First-principles data

* hexagonal Zr3PtCu2Al3 in P-62m, (10-10) surface plane, 17.0 Å thick: PBEsol density of states within about 0.2 eV of the Fermi level 0.709 states/eV per atom
* cubic RhIn2 in Fm-3m: PBEsol density of states within about 0.2 eV of the Fermi level 0.514 states/eV per atom, mean Fermi velocity 8.493 10⁵ m/s
* orthorhombic Au3Ag4 in Immm, (010) surface plane, 10.2 Å thick: LDA density of states within about 0.2 eV of the Fermi level 0.278 states/eV per atom
* Ag2Cu7 in I4/mmm, (001) surface, 15.2 Å film: HSE06 density of states within about 0.2 eV of the Fermi level 0.237 states/eV per atom
* tetragonal MnCo5 in P4/mmm, (110) surface plane, 3.4 Å thick: PBEsol density of states within about 0.2 eV of the Fermi level 1.347 states/eV per atom, spin polarisation near the Fermi level -55.32 %, largest spin moment on one atom 3.432 μB
* Ni3Sn-type La3Al in P63/mmc, (0001) surface, 5.4 Å film: WC density of states within about 0.2 eV of the Fermi level 1.330 states/eV per atom
* orthorhombic Ba2Cu3O5 in Cmmm, (100) surface plane, 4.0 Å thick: PBEsol density of states within about 0.2 eV of the Fermi level 0.580 states/eV per atom
* rhombohedral Ru2Co2NiAl5 in R-3m: HSE06 density of states within about 0.2 eV of the Fermi level 0.149 states/eV per atom
* tetragonal MgZr2Sn in I4/mmm, (100) surface plane, 8.6 Å thick: LDA density of states within about 0.2 eV of the Fermi level 0.941 states/eV per atom
* TiRh8 in I4/mmm: HSE06 density of states within about 0.2 eV of the Fermi level 0.688 states/eV per atom
* Y5SnS4 in I4/m: r²SCAN+D3(BJ)-ATM density of states within about 0.2 eV of the Fermi level 0.388 states/eV per atom
* rhombohedral Ir3Sn4 in R-3m, (10-11) surface plane, 10.7 Å thick: HSE06 (remark: doubtful) density of states within about 0.2 eV of the Fermi level 0.408 states/eV per atom
* NiV2Se4 in C2/m, (010) surface, 8.3 Å film: r2SCAN density of states within about 0.2 eV of the Fermi level 0.756 states/eV per atom
* hexagonal Ca3IrAl3Si2 in P-62m, (10-10) surface plane, 11.8 Å thick: HISS+SOC density of states within about 0.2 eV of the Fermi level 0.416 states/eV per atom
* TaNb2W2Mo, (100) film, about 10 Å thick (on the ordered crystal's own axes), with Ti for the outermost Mo: EV93 density of states within about 0.2 eV of the Fermi level 1.207 states/eV per atom
* rhombohedral Cu3Al4 in R3m, (11-20) surface plane, 6.8 Å thick: PBEsol (remark: doubtful) density of states within about 0.2 eV of the Fermi level 0.453 states/eV per atom
* tetragonal Ru2CuO6 in P42/mnm, (100) surface plane, 9.0 Å thick: r2SCAN density of states within about 0.2 eV of the Fermi level 0.538 states/eV per atom
* rhombohedral Ca4S3 in R-3m, (10-11) surface plane, 10.2 Å thick: LDA density of states within about 0.2 eV of the Fermi level 0.404 states/eV per atom
* Ti4In3, (0001) film, t_film ≈ 12 Å, surface ∥ parent {0001}_hex, Ga replacing the outermost In: optB88-vdW density of states within about 0.2 eV of the Fermi level 1.179 states/eV per atom, spin polarisation near the Fermi level 8.40 %, largest spin moment on one atom 0.855 μB
* tetragonal Rh8Ni in I4/mmm, (001) surface plane, 7.5 Å thick: r2SCAN density of states within about 0.2 eV of the Fermi level 1.858 states/eV per atom
* trigonal Nb2W3Mo4 in P-3m1, (10-10) surface plane, 7.7 Å thick: rev-vdW-DF2 density of states within about 0.2 eV of the Fermi level 0.861 states/eV per atom
* Mg3Y3Pd2Au, (10-10) film, ~13 Å thick, indexed on the ordered crystal's axes, outermost Y replaced by Sc: PBEsol density of states within about 0.2 eV of the Fermi level 0.919 states/eV per atom
* SrAg2Al2 in P4/nmm, (110) surface, 4.4 Å film: HSE12s (remark: doubtful) density of states within about 0.2 eV of the Fermi level 0.388 states/eV per atom
* Hf3SiN, (110) film, film thickness ~10 Å, plane indexed on the ordered lattice: HSE06 density of states within about 0.2 eV of the Fermi level 0.405 states/eV per atom
* monoclinic Pd7Ni5 in C2/m, (100) surface plane, 16.3 Å thick: PBEsol density of states within about 0.2 eV of the Fermi level 1.578 states/eV per atom, spin polarisation near the Fermi level -69.52 %, largest spin moment on one atom 0.889 μB
* Ta2NbRu2Cu in P4mm: PBEsol density of states within about 0.2 eV of the Fermi level 0.757 states/eV per atom, shear modulus (Hill average) 71.35 GPa, Young's modulus (Hill average) 194.1 GPa, elastic constant C11 355.3 GPa, elastic constant C12 169.9 GPa, elastic constant C13 197.7 GPa
* rhombohedral Au4InGa2 in R-3m, (10-11) surface plane, 10.9 Å thick: LDA density of states within about 0.2 eV of the Fermi level 0.348 states/eV per atom
* rhombohedral Mg2LaZn2Sn2 in R-3m: optPBE-vdW density of states within about 0.2 eV of the Fermi level 0.300 states/eV per atom
* tetragonal Nb8Au in I4/mmm, (101) surface plane, 12.7 Å thick: MS1 density of states within about 0.2 eV of the Fermi level 0.994 states/eV per atom
* orthorhombic AuAg3 in Cmcm: HSE06 density of states within about 0.2 eV of the Fermi level 0.248 states/eV per atom
* Pt2Ag5, (100) film, about 9 Å thick ({310} on the underlying cubic axes): v2-sregTM (remark: doubtful) density of states within about 0.2 eV of the Fermi level 0.289 states/eV per atom
* trigonal ZrNb2MoN4 in P3m1, (11-20) surface plane, 4.5 Å thick: PBEsol density of states within about 0.2 eV of the Fermi level 0.719 states/eV per atom